DFT results

crystal; space group; case; theory; surface energy [J/m2]
CaLa5Te6; C2/m; (10-1) surface, ending in CaLa5Te6 over CaLa5Te6; r2SCAN+rVV10; 0.56